First-principles data

DFT-PBEsol gives FeTi2Si2 (#127) a formation energy from the elements of -0.77 eV atom⁻¹.